Calculated properties

In the lab, BeO (P63mc) at ambient pressure shows a band gap of 10.5 eV (300 K, average over anisotropy). Calculations on zinc blende BeO (under an applied pressure of 8 GPa) with B3PW91 yield a computed bandgap energy of 9.07 eV.